{"compound": "c-Si", "system": "substitutional S, lowest formation energy configuration for each q", "method": "r2SCAN", "trace of the relaxation volume tensor for q = +1, E_F at the VBM [Å3]": 0.1, "V_rel (q = +1, E_F = CBM) [Å3]": -2.7, "dΔE_f/dε for (001) in-plane biaxial strain (positive in tension), q = +1, ε_F = 0 at the VBM [meV/%]": -1, "rate of change of formation energy with axial tensile strain, stress applied along [110] only, charge +1, electron chemical potential at the valence band maximum [meV/%]": 0}
{"compound": "InGaZnO4", "space_group": "P2/m", "system": "Hf-for-In substitution paired with a Li-for-Zn substitution, chemically ordered cations, lowest-energy relaxed structure in each charge state", "method": "DD-r²SCAN", "remark": "not checked against measurements", "trace of the relaxation volume tensor for q = +1, E_F at the VBM [Å3]": -0.6, "V_rel (q = +1, E_F = CBM) [Å3]": 3.1}
{"compound": "zincite (ZnO)", "system": "Ni-for-Zn substitution paired with the Zn vacancy, in the lowest-energy configuration along its migration path", "method": "HSE06", "remark": "a rival form or path lies close; not checked against measurements", "trace of the relaxation volume tensor for q = -2, E_F at the VBM [Å3]": 2.3, "V_rel (q = -2, E_F = CBM) [Å3]": -2.9}
{"compound": "monoclinic HfO2", "space_group": "P21/c", "system": "interstitial Fe, in the lowest form on its migration path", "method": "HSE06", "remark": "a rival form or path lies close; not checked against measurements", "trace of the relaxation volume tensor for q = +3, E_F at the VBM [Å3]": 7.8, "V_rel (q = +3, E_F = CBM) [Å3]": 8.0}